Relaxed structures from a DFT study of interstitial C near the interface of Al2O3 on 4H-SiC(0001)

They can include metastable forms and reference structures, such as a clean host or a free molecule. Learned potentials proposed many of the starting structures, and made any amorphous part.

A periodic cell (Al50C76H4O81Si75, charge +1, net moment 1 μB), relaxed in r2SCAN:
286
Lattice="11.0974 0 0 -0.4268 11.0892 0 0.2194 0.2714 24.2736" pbc="T T T"
C 0.082 0.041 0.127
C 8.158 0.745 0.083
C 4.257 4.43 0.075
C 10.3 3.018 0.181
C 7.285 3.695 0.204
C 1.259 5.15 0.237
C 6.464 6.633 0.158
C 0.421 8.193 0.18
C 8.654 8.88 0.229
C 5.569 9.589 0.189
C 5.165 1.476 0.288
C 2.271 2.284 0.252
C 3.426 7.501 0.254
C 9.434 5.943 0.384
C 2.561 10.446 0.381
Si 4.734 6.152 0.722
Si 6.474 0.226 0.786
Si 0.465 1.805 0.787
Si 8.594 2.474 0.763
Si 5.576 3.239 0.794
Si 1.685 6.956 0.777
Si 6.877 8.359 0.777
Si 9.008 10.647 0.78
Si 2.641 4.011 0.911
Si 7.71 5.41 0.858
Si 3.923 9.172 0.942
Si 0.855 9.854 0.902
Si 3.507 1.044 0.995
Si 10.675 4.675 0.958
Si 9.895 7.653 0.955
C 6.459 0.271 2.713
C 0.499 1.759 2.707
C 8.587 2.487 2.702
C 5.58 3.245 2.721
C 4.726 6.199 2.678
C 1.74 6.926 2.712
C 6.896 8.406 2.703
C 9.029 10.642 2.702
C 3.471 1.037 2.835
C 2.608 3.991 2.779
C 10.711 4.708 2.816
C 7.716 5.444 2.758
C 9.867 7.676 2.814
C 3.882 9.177 2.799
C 0.887 9.895 2.778
Si 1.754 0.529 3.408
Si 9.868 1.274 3.357
Si 6.879 2.004 3.35
Si 3.903 2.768 3.424
Si 0.904 3.48 3.406
Si 8.99 4.205 3.398
Si 6.007 4.966 3.37
Si 3.038 5.723 3.379
Si 0.051 6.438 3.421
Si 8.15 7.169 3.396
Si 5.181 7.913 3.363
Si 2.173 8.651 3.397
Si 10.282 9.407 3.41
Si 7.315 10.136 3.354
Si 4.342 10.888 3.425
C 1.752 0.533 5.299
C 9.866 1.28 5.271
C 6.87 2.011 5.27
C 3.892 2.762 5.311
C 0.906 3.485 5.299
C 9 4.225 5.297
C 6.011 4.975 5.279
C 3.036 5.719 5.287
C 0.052 6.45 5.31
C 8.149 7.188 5.296
C 5.172 7.924 5.278
C 2.179 8.661 5.296
C 10.285 9.415 5.3
C 7.307 10.143 5.269
C 4.322 10.887 5.311
Si 6.455 0.287 5.925
Si 3.461 1.032 5.933
Si 0.473 1.765 5.926
Si 8.572 2.504 5.92
Si 5.601 3.253 5.925
Si 2.61 3.994 5.932
Si 10.714 4.722 5.927
Si 7.72 5.464 5.925
Si 4.741 6.207 5.931
Si 1.757 6.941 5.941
Si 9.858 7.687 5.927
Si 6.873 8.424 5.929
Si 3.892 9.158 5.932
Si 0.898 9.897 5.93
Si 9.006 10.648 5.919
C 6.446 0.287 7.822
C 3.461 1.033 7.821
C 0.477 1.766 7.814
C 8.566 2.508 7.822
C 5.603 3.258 7.819
C 2.613 3.994 7.826
C 10.717 4.727 7.816
C 7.729 5.473 7.815
C 4.743 6.211 7.833
C 1.761 6.939 7.833
C 9.861 7.695 7.811
C 6.868 8.432 7.831
C 3.889 9.165 7.835
C 0.905 9.893 7.818
C 9.005 10.652 7.812
Si 10.282 2.997 8.434
Si 10.721 11.125 8.446
Si 8.141 0.779 8.466
Si 5.173 1.534 8.453
Si 2.185 2.271 8.455
Si 7.296 3.767 8.479
Si 4.323 4.483 8.472
Si 1.327 5.216 8.469
Si 9.436 5.974 8.454
Si 6.456 6.7 8.478
Si 3.464 7.446 8.483
Si 0.472 8.167 8.46
Si 8.578 8.929 8.462
Si 5.589 9.661 8.5
Si 2.604 10.4 8.47
C 5.165 1.545 10.33
C 10.275 2.99 10.312
C 9.453 5.992 10.332
C 10.73 11.115 10.337
C 8.125 0.778 10.38
C 2.189 2.281 10.366
C 7.298 3.787 10.406
C 4.323 4.48 10.382
C 1.326 5.204 10.38
C 6.465 6.702 10.374
C 3.459 7.452 10.393
C 0.482 8.156 10.357
C 8.579 8.944 10.351
C 5.578 9.666 10.437
C 2.598 10.412 10.379
Si 0.47 1.764 10.914
Si 8.566 2.513 10.897
Si 6.401 0.316 11.039
Si 3.469 1.056 10.967
Si 5.594 3.247 11.029
Si 2.616 3.998 10.988
Si 10.692 4.721 10.964
Si 4.76 6.215 10.984
Si 1.753 6.916 10.99
Si 9.863 7.713 10.982
Si 6.879 8.424 11.034
Si 3.863 9.181 11.045
Si 0.9 9.871 10.979
Si 9.017 10.66 10.969
Si 7.785 5.529 11.061
H 0.475 1.736 12.394
H 4.73 6.189 12.48
O 3.56 1.134 12.632
O 8.484 2.492 12.557
O 10.58 4.636 12.551
O 9.778 7.883 12.638
O 6.943 8.295 12.632
O 0.867 9.649 12.635
O 9.181 10.758 12.616
O 6.202 0.472 12.69
O 5.572 3.112 12.705
O 2.723 4.018 12.669
O 8.028 5.679 12.702
O 1.847 6.878 12.657
O 3.69 9.32 12.707
Al 6.981 2.311 13.633
Al 8.158 7.456 13.581
Al 9.299 4.134 13.656
Al 2.068 8.532 13.676
Al 10.284 9.427 13.739
Al 4.234 11.024 13.654
Al 3.682 2.733 13.775
Al 9.652 1.019 13.868
Al 2.571 5.457 13.924
O 10.286 2.65 14.238
O 7.992 1.021 14.613
O 7.695 3.735 14.586
O 10.615 11.124 14.556
O 2.077 1.957 14.688
O 2.939 7.129 14.727
O 8.794 8.901 14.65
O 2.71 10.305 14.736
O 4.727 1.635 14.817
O 3.811 4.306 14.837
O 1.209 4.693 14.928
O 0.52 8.664 14.851
Al 1.636 0.251 15.032
Al 0.694 2.97 15.043
O 9.68 5.275 15.087
O 5.247 10.34 15.142
O 7.576 6.869 15.24
Al 7.763 5.152 15.672
Al 6.678 11.202 15.793
Al 0.079 5.584 15.933
Al 3.921 9.629 16.088
Al 8.179 8.388 16.236
Al 4.342 4.367 16.519
Al 2.978 7.175 16.473
Al 4.667 1.424 16.594
O 6.142 4.403 16.639
Al 0.428 8.455 16.622
O 0.096 2.535 16.692
O 1.112 6.819 16.738
O 4.58 8.034 16.825
O 2.333 8.899 16.846
O 1.391 0.215 16.885
O 6.407 1.444 16.866
O 7.442 10.044 16.902
O 9.785 8.445 17.142
O 8.588 4.885 17.309
O 3.259 5.603 17.293
O 3.632 10.974 17.297
O 4.022 2.83 17.496
Al 7.013 3.049 17.505
Al 9.975 3.603 17.627
O 0.097 4.896 17.614
O 7.319 7.447 17.745
Al 0.478 1.348 17.949
O 8.64 2.424 17.852
Al 2.007 10.329 17.872
Al 5.633 7.781 18.233
Al 1.688 5.461 18.306
Al 8.514 6.297 18.414
O 0.649 9.055 18.56
Al 7.146 10.253 18.669
O 10.479 0.249 18.883
O 5.584 9.5 18.927
Al 9.943 8.799 18.984
O 10.615 2.715 19.137
O 6.394 3.377 19.19
O 2.222 3.991 19.207
Al 9.197 1.48 19.347
O 1.916 1.601 19.349
Al 3.588 2.689 19.336
O 5.361 6.382 19.447
O 9.818 7.037 19.358
O 7.513 0.77 19.454
O 4.788 1.127 19.643
O 8.286 9.289 19.554
O 1.605 6.646 19.667
O 2.327 10.556 19.667
O 8.085 5.37 19.825
Al 1.755 8.398 19.845
Al 4.22 10.375 19.768
O 3.539 8.396 19.86
Al 6.394 4.983 19.988
Al 0.87 3.28 20.1
Al 6.263 1.905 20.195
C 1.926 0.519 20.382
O 0.195 4.751 20.83
Al 4.315 7.072 20.785
O 4.309 3.374 20.866
O 10.251 9.425 20.916
Al 10.608 11.184 20.858
Al 9.536 6.059 20.953
O 9.531 1.038 21.139
Al 1.352 6.003 21.422
Al 8.482 9.043 21.386
O 4.41 10.215 21.522
O 3.259 5.847 21.59
O 1.537 8.866 21.552
O 7.163 2.228 21.75
O 0.767 2.512 21.687
O 8.275 7.266 21.652
O 5.678 7.814 21.718
O 6.415 5.051 21.804
O 10.943 6.949 21.844
O 7.2 10.234 21.913
O 9.209 4.497 22.065
Al 8.227 0.818 22.346
Al 1.993 1.263 22.312
Al 2.941 9.563 22.301
Al 3.849 4.234 22.375
Al 7.612 3.858 22.52
Al 10.896 3.867 22.535
Al 6.827 6.708 22.476
Al -0.04 8.597 22.509
Al 5.677 9.472 22.506
O 0.101 11.321 22.9
O 2.888 2.678 23.078
O 1.246 5.065 23.079
O 3.666 8.233 23.138
O 9.317 9.146 23.086
O 2.638 11.036 23.19
H 5.27 1.718 23.471
H 9.717 6.248 23.571

A periodic cell (Al50C76H4O81Si75), relaxed in r2SCAN:
286
Lattice="11.0974 0 0 -0.4268 11.0892 0 0.2194 0.2714 24.2736" pbc="T T T"
C 8.175 0.768 0.115
C 0.067 0.055 0.217
C 10.334 3.06 0.194
C 7.314 3.72 0.202
C 4.298 4.426 0.173
C 6.487 6.637 0.224
C 0.437 8.18 0.193
C 5.578 9.604 0.201
C 5.175 1.479 0.32
C 2.263 2.294 0.32
C 3.437 7.493 0.296
C 8.669 8.888 0.264
C 1.307 5.208 0.375
C 9.464 5.953 0.419
C 2.619 10.42 0.403
Si 6.494 0.231 0.818
Si 0.484 1.809 0.805
Si 8.613 2.496 0.775
Si 5.612 3.252 0.843
Si 4.746 6.169 0.775
Si 6.891 8.377 0.801
Si 9.01 10.659 0.836
Si 7.734 5.424 0.896
Si 1.706 6.991 0.864
Si 0.874 9.868 0.886
Si 3.491 1.038 1.034
Si 2.653 4.021 0.975
Si 10.715 4.714 1.042
Si 9.916 7.676 0.983
Si 3.937 9.167 0.969
C 6.475 0.272 2.732
C 0.508 1.774 2.729
C 8.608 2.498 2.712
C 5.61 3.244 2.748
C 4.743 6.201 2.713
C 6.909 8.413 2.721
C 9.032 10.643 2.74
C 2.628 3.995 2.829
C 7.738 5.447 2.783
C 1.754 6.944 2.773
C 9.886 7.681 2.838
C 3.906 9.168 2.823
C 0.911 9.899 2.779
C 3.489 1.039 2.858
C 10.724 4.715 2.872
Si 1.759 0.534 3.413
Si 9.883 1.28 3.37
Si 6.902 2.005 3.363
Si 3.921 2.771 3.443
Si 0.919 3.481 3.438
Si 9.003 4.21 3.423
Si 6.025 4.973 3.388
Si 3.051 5.733 3.409
Si 8.166 7.179 3.406
Si 5.196 7.917 3.383
Si 2.189 8.665 3.42
Si 10.302 9.416 3.417
Si 7.326 10.138 3.376
Si 4.356 10.883 3.433
Si 0.066 6.454 3.456
C 1.764 0.536 5.302
C 9.88 1.282 5.278
C 6.89 2.01 5.272
C 3.91 2.762 5.321
C 0.919 3.486 5.319
C 9.013 4.225 5.311
C 6.028 4.976 5.287
C 3.05 5.721 5.304
C 0.063 6.451 5.332
C 8.165 7.189 5.299
C 5.187 7.924 5.286
C 2.192 8.667 5.31
C 10.302 9.417 5.304
C 7.318 10.142 5.278
C 4.335 10.886 5.313
Si 6.47 0.286 5.917
Si 3.475 1.03 5.927
Si 0.486 1.764 5.931
Si 8.589 2.502 5.92
Si 5.622 3.252 5.921
Si 2.625 3.993 5.935
Si 10.726 4.72 5.938
Si 7.736 5.466 5.923
Si 4.758 6.207 5.928
Si 1.77 6.944 5.945
Si 9.872 7.689 5.928
Si 6.888 8.421 5.924
Si 3.905 9.157 5.929
Si 0.913 9.899 5.932
Si 9.02 10.647 5.915
C 6.456 0.284 7.8
C 3.471 1.032 7.808
C 0.487 1.764 7.814
C 8.581 2.506 7.811
C 5.62 3.257 7.807
C 2.622 3.99 7.82
C 10.725 4.722 7.821
C 7.743 5.474 7.806
C 4.756 6.21 7.817
C 1.768 6.937 7.828
C 9.872 7.694 7.805
C 6.88 8.424 7.811
C 3.897 9.162 7.822
C 0.915 9.893 7.815
C 9.015 10.649 7.801
Si 8.15 0.778 8.439
Si 5.184 1.528 8.424
Si 2.198 2.264 8.444
Si 10.291 2.99 8.435
Si 4.334 4.484 8.441
Si 9.447 5.974 8.444
Si 8.586 8.922 8.44
Si 10.73 11.122 8.435
Si 7.321 3.765 8.456
Si 1.336 5.212 8.457
Si 6.467 6.697 8.459
Si 3.473 7.437 8.459
Si 0.481 8.166 8.451
Si 5.605 9.652 8.462
Si 2.617 10.401 8.452
C 8.124 0.774 10.333
C 5.18 1.544 10.294
C 10.276 2.979 10.317
C 4.331 4.48 10.335
C 9.461 5.993 10.316
C 6.471 6.694 10.347
C 0.487 8.155 10.345
C 8.578 8.931 10.318
C 10.731 11.11 10.319
C 2.2 2.272 10.352
C 7.326 3.788 10.374
C 1.332 5.198 10.36
C 3.461 7.434 10.357
C 5.59 9.649 10.368
C 2.613 10.415 10.355
Si 0.478 1.755 10.904
Si 8.56 2.494 10.898
Si 5.622 3.259 10.924
Si 2.625 3.996 10.943
Si 10.695 4.72 10.944
Si 0.909 9.875 10.949
Si 9 10.649 10.912
Si 6.409 0.291 10.978
Si 3.49 1.058 10.952
Si 7.792 5.532 11.038
Si 4.767 6.21 10.952
Si 1.754 6.911 10.965
Si 9.861 7.715 10.962
Si 6.878 8.416 10.999
Si 3.881 9.158 10.961
H 0.503 1.715 12.381
H 4.732 6.179 12.444
O 10.589 4.662 12.529
O 9.073 10.736 12.547
O 6.184 0.36 12.61
O 3.625 1.15 12.628
O 8.44 2.431 12.56
O 5.599 3.191 12.595
O 2.761 4.015 12.622
O 1.829 6.865 12.63
O 9.748 7.896 12.615
O 6.913 8.285 12.598
O 3.757 9.255 12.612
O 0.883 9.681 12.595
O 8.016 5.694 12.671
Al 4.249 10.835 13.471
Al 3.988 2.903 13.559
Al 8.119 7.439 13.559
Al 9.561 1.065 13.748
Al 6.895 2.356 13.74
Al 9.344 4.134 13.658
Al 1.998 8.496 13.673
Al 10.171 9.444 13.688
Al 2.545 5.447 13.911
O 10.313 2.644 14.156
O 10.498 11.144 14.393
O 7.954 1.033 14.602
O 5.111 1.946 14.628
O 7.724 3.774 14.575
O 8.704 8.919 14.617
O 2.698 10.171 14.577
O 3.914 4.41 14.712
O 2.88 7.112 14.716
O 0.453 8.734 14.765
Al 1.112 11.117 14.849
O 2.048 1.742 14.853
O 1.251 4.595 14.948
O 9.739 5.269 15.043
Al 0.704 2.847 15.055
O 5.153 10.44 15.105
O 7.591 6.844 15.228
Al 7.884 5.153 15.701
Al 6.657 11.192 15.768
Al 0.12 5.537 15.955
Al 3.814 9.646 16.044
Al 8.137 8.398 16.217
Al 4.698 1.433 16.252
Al 4.408 4.431 16.399
Al 2.852 7.203 16.471
O 0.99 6.903 16.649
Al 0.37 8.63 16.588
O 0.591 10.712 16.591
O 10.993 2.423 16.65
O 6.199 4.413 16.692
O 4.524 8.053 16.833
O 2.293 8.912 16.803
O 6.361 1.399 16.867
O 7.349 10.026 16.886
O 3.438 11.157 16.98
O 4.009 2.822 17.138
O 9.702 8.465 17.144
O 3.249 5.583 17.244
O 8.807 5.051 17.293
Al 0.215 0.942 17.534
Al 6.841 2.983 17.614
O 0.285 4.759 17.615
Al 9.983 3.601 17.71
O 7.276 7.453 17.712
Al 1.919 10.458 17.825
O 8.504 2.59 17.965
Al 5.622 7.827 18.212
O 1.823 1.11 18.413
Al 1.832 5.268 18.357
Al 8.597 6.442 18.351
O 9.624 11.293 18.518
Al 3.257 2.184 18.617
O 0.572 9.091 18.618
Al 7.134 10.342 18.666
O 5.551 9.525 18.916
Al 9.895 8.973 18.987
O 2.329 3.653 19.143
O 10.484 2.787 19.268
O 6.195 3.5 19.286
O 2.751 9.956 19.255
O 4.655 1.253 19.416
Al 9.132 1.514 19.372
O 9.824 7.169 19.385
O 7.356 0.849 19.528
O 5.35 6.498 19.519
O 8.171 9.287 19.578
O 1.72 6.51 19.673
Al 4.304 10.539 19.665
O 8.113 5.49 19.766
Al 1.806 8.464 19.829
Al 6.449 5.133 19.94
Al 0.917 3.003 20.049
Al 6.053 2.068 20.358
C 1.383 1.204 20.736
O 3.395 8.204 20.665
Al 9.435 6.251 20.911
O 10.14 9.496 20.938
O 2.578 0.842 21.034
Al 4.426 6.935 21.063
O 9.55 1.058 21.15
O 0.646 4.293 21.167
Al 1.527 5.86 21.426
Al 8.434 9.124 21.39
Al 10.588 11.165 21.4
O 1.344 9.107 21.519
O 4.484 10.486 21.469
O 4.735 2.65 21.621
O 3.448 5.494 21.593
O 7.309 2.354 21.746
O 11.017 6.831 21.741
O 8.261 7.349 21.687
O 6.424 5.148 21.784
O 5.738 7.914 21.855
O 9.245 4.701 22.017
O 7.231 10.342 21.959
Al 2.98 9.366 22.091
Al 3.681 1.324 22.291
Al 8.262 0.922 22.372
Al 7.666 3.956 22.506
Al -0.041 8.508 22.507
Al 5.712 9.619 22.509
Al 4.037 4.092 22.589
Al 6.867 6.781 22.572
Al 10.847 4.247 22.728
O 0.349 0.278 23.054
O 2.826 2.693 23.13
O 3.548 8.065 23.144
O 9.321 9.108 23.116
O 1.275 5.235 23.216
O 2.889 10.879 23.209
H 5.484 1.789 23.499
H 9.726 6.284 23.605

A periodic cell (Al50C76H4O81Si75, charge -2), relaxed in r2SCAN:
286
Lattice="11.0974 0 0 -0.4268 11.0892 0 0.2194 0.2714 24.2736" pbc="T T T"
C 8.191 0.782 0.125
C 0.059 0.022 0.247
C 10.34 3.076 0.193
C 7.328 3.739 0.22
C 4.319 4.46 0.197
C 6.506 6.656 0.229
C 0.446 8.207 0.217
C 5.594 9.62 0.2
C 5.194 1.515 0.33
C 3.438 7.524 0.31
C 8.663 8.886 0.281
C 2.612 10.477 0.315
C 2.27 2.349 0.367
C 1.311 5.233 0.374
C 9.477 5.971 0.434
Si 6.5 0.258 0.802
Si 0.491 1.812 0.768
Si 8.622 2.508 0.773
Si 5.624 3.271 0.846
Si 4.759 6.197 0.773
Si 6.894 8.394 0.817
Si 7.747 5.442 0.898
Si 1.707 7.015 0.866
Si 3.933 9.211 0.926
Si 0.896 9.884 0.893
Si 9.009 10.662 0.851
Si 3.512 1.07 0.998
Si 2.667 4.061 0.992
Si 10.723 4.728 1.04
Si 9.926 7.693 0.987
C 6.477 0.287 2.735
C 0.503 1.772 2.717
C 8.611 2.509 2.72
C 4.746 6.222 2.721
C 6.904 8.424 2.739
C 3.487 1.051 2.844
C 5.614 3.261 2.76
C 2.63 4.019 2.847
C 7.742 5.46 2.792
C 1.757 6.956 2.784
C 3.9 9.197 2.803
C 0.923 9.911 2.789
C 9.021 10.644 2.76
C 10.727 4.724 2.877
C 9.89 7.691 2.851
Si 1.764 0.546 3.404
Si 9.882 1.285 3.367
Si 6.902 2.017 3.362
Si 3.922 2.782 3.435
Si 0.92 3.485 3.429
Si 9.005 4.22 3.424
Si 6.026 4.988 3.39
Si 3.054 5.75 3.416
Si 8.167 7.192 3.409
Si 5.189 7.938 3.376
Si 2.194 8.68 3.417
Si 10.305 9.426 3.416
Si 7.319 10.149 3.383
Si 4.353 10.903 3.422
Si 0.069 6.462 3.458
C 1.762 0.545 5.301
C 9.877 1.289 5.282
C 6.888 2.019 5.278
C 3.908 2.768 5.322
C 0.917 3.49 5.319
C 9.011 4.232 5.316
C 6.025 4.985 5.293
C 3.049 5.73 5.314
C 0.063 6.456 5.338
C 8.162 7.196 5.306
C 5.18 7.935 5.286
C 2.192 8.674 5.313
C 10.302 9.424 5.307
C 7.312 10.149 5.287
C 4.332 10.896 5.311
Si 6.464 0.294 5.917
Si 3.472 1.038 5.924
Si 0.484 1.769 5.929
Si 8.586 2.509 5.922
Si 5.618 3.259 5.922
Si 2.623 3.999 5.935
Si 10.726 4.725 5.938
Si 7.733 5.472 5.927
Si 4.755 6.216 5.931
Si 1.769 6.951 5.947
Si 9.871 7.695 5.927
Si 6.882 8.428 5.923
Si 3.903 9.167 5.927
Si 0.912 9.907 5.928
Si 9.017 10.653 5.913
C 6.449 0.289 7.802
C 3.466 1.036 7.808
C 0.483 1.767 7.815
C 8.574 2.51 7.815
C 5.613 3.26 7.812
C 2.618 3.993 7.824
C 10.722 4.724 7.823
C 7.737 5.474 7.812
C 4.751 6.211 7.822
C 1.764 6.939 7.831
C 9.867 7.696 7.804
C 6.875 8.427 7.81
C 3.895 9.165 7.82
C 0.911 9.896 7.812
C 9.01 10.652 7.8
Si 8.144 0.781 8.439
Si 5.178 1.532 8.43
Si 2.193 2.267 8.448
Si 10.285 2.992 8.437
Si 9.442 5.975 8.444
Si 0.476 8.168 8.449
Si 8.581 8.924 8.437
Si 2.613 10.402 8.448
Si 10.725 11.124 8.434
Si 7.309 3.765 8.468
Si 4.329 4.484 8.454
Si 1.332 5.213 8.465
Si 6.461 6.699 8.461
Si 3.469 7.44 8.46
Si 5.601 9.655 8.461
C 8.118 0.773 10.329
C 5.17 1.541 10.297
C 10.266 2.976 10.315
C 9.451 5.989 10.314
C 6.462 6.694 10.345
C 0.479 8.152 10.337
C 8.572 8.929 10.311
C 2.608 10.407 10.344
C 10.725 11.108 10.316
C 2.195 2.269 10.356
C 7.307 3.783 10.39
C 4.322 4.476 10.353
C 1.324 5.194 10.37
C 3.456 7.433 10.354
C 5.588 9.649 10.364
Si 0.471 1.753 10.904
Si 8.549 2.492 10.904
Si 10.682 4.715 10.948
Si 0.906 9.871 10.944
Si 8.993 10.646 10.909
Si 6.403 0.291 10.98
Si 3.481 1.044 10.95
Si 5.601 3.247 10.97
Si 2.618 3.99 10.967
Si 7.78 5.531 11.04
Si 4.76 6.21 10.957
Si 1.748 6.913 10.97
Si 9.854 7.712 10.957
Si 6.874 8.415 10.999
Si 3.881 9.157 10.96
H 0.493 1.715 12.377
H 4.732 6.186 12.448
O 10.552 4.646 12.527
O 9.053 10.721 12.539
O 6.185 0.368 12.608
O 3.602 1.106 12.616
O 8.424 2.42 12.559
O 5.551 3.139 12.637
O 2.748 3.992 12.645
O 1.823 6.871 12.625
O 9.74 7.884 12.604
O 6.914 8.283 12.594
O 3.78 9.245 12.601
O 0.89 9.677 12.58
O 7.989 5.699 12.666
Al 4.268 10.82 13.508
Al 3.871 2.779 13.647
Al 8.107 7.423 13.57
Al 6.869 2.317 13.748
Al 9.324 4.101 13.673
Al 1.999 8.465 13.68
Al 10.178 9.416 13.687
Al 9.552 1.038 13.753
Al 2.559 5.385 13.966
O 10.305 2.617 14.142
O 10.517 11.131 14.351
O 2.711 10.145 14.549
O 7.942 1 14.59
O 7.696 3.752 14.568
O 8.708 8.896 14.612
O 5.037 1.801 14.661
O 2.901 7.051 14.716
O 0.45 8.684 14.721
O 2.064 1.759 14.754
O 3.877 4.302 14.787
Al 1.138 11.105 14.812
O 1.223 4.572 14.936
O 9.72 5.236 15.034
Al 0.69 2.83 15.057
O 5.219 10.29 15.051
O 7.584 6.819 15.226
Al 7.856 5.122 15.729
Al 6.647 11.145 15.759
Al 0.097 5.521 15.958
Al 3.867 9.564 16.022
Al 8.148 8.384 16.23
Al 4.69 1.428 16.365
Al 4.381 4.351 16.492
Al 2.839 7.15 16.485
O 0.592 10.631 16.513
O 10.993 2.39 16.629
O 0.967 6.896 16.599
Al 0.381 8.627 16.56
O 6.195 4.356 16.721
O 2.311 8.865 16.743
O 6.386 1.36 16.847
O 4.539 7.981 16.842
O 7.378 10.011 16.883
O 3.515 11.059 16.928
O 9.718 8.461 17.131
O 4.022 2.774 17.291
O 8.822 5.061 17.29
O 3.219 5.537 17.266
Al 0.273 0.902 17.497
O 0.284 4.741 17.589
Al 6.841 2.918 17.671
Al 9.985 3.584 17.71
O 7.306 7.436 17.709
Al 1.969 10.436 17.771
O 8.523 2.558 17.913
O 1.9 1.072 18.15
Al 5.653 7.808 18.218
Al 1.82 5.186 18.404
Al 8.651 6.457 18.358
O 9.694 11.272 18.514
O 0.601 9.104 18.592
Al 7.168 10.346 18.674
Al 3.216 2.049 18.868
O 5.604 9.492 18.911
Al 9.932 9.037 18.985
O 2.268 3.615 19.189
O 2.842 9.853 19.163
O 4.901 1.177 19.326
O 10.45 2.838 19.282
O 6.255 3.491 19.338
Al 9.194 1.499 19.381
O 9.866 7.208 19.383
O 7.479 0.831 19.545
O 5.391 6.48 19.524
O 1.705 6.505 19.641
O 8.215 9.291 19.573
Al 4.346 10.513 19.666
O 8.178 5.487 19.765
Al 1.82 8.467 19.813
Al 6.514 5.13 19.95
Al 0.86 3.001 20.151
O 2.836 1.106 20.416
Al 6.005 2.081 20.44
O 3.343 8.121 20.702
Al 9.492 6.291 20.915
C 1.444 1.423 21.007
O 10.165 9.598 20.976
O 0.549 4.432 21.123
Al 4.443 6.909 21.052
O 9.622 1.121 21.2
Al 1.513 5.933 21.419
Al 8.477 9.145 21.387
O 4.52 10.32 21.437
Al 10.749 11.293 21.424
O 1.373 9.206 21.484
O 4.626 2.683 21.611
O 3.445 5.512 21.62
O 8.243 7.358 21.608
O 7.287 2.346 21.795
O 6.45 5.146 21.793
O -0.057 6.952 21.757
O 5.726 7.874 21.889
O 7.264 10.342 21.972
Al 3.053 1.505 22.107
O 9.234 4.747 22.065
Al 3.014 9.396 22.066
Al 8.3 0.922 22.362
Al 7.674 3.957 22.521
Al -0.037 8.681 22.515
Al 5.74 9.597 22.498
Al 4.066 4.116 22.595
Al 6.906 6.782 22.563
Al 10.849 4.273 22.718
O 9.243 8.944 23.149
O 2.809 10.994 23.1
O 10.83 10.968 23.144
O 2.801 2.88 23.217
O 1.246 5.281 23.22
O 3.531 8.12 23.175
H 5.374 1.788 23.508
H 9.748 6.316 23.621
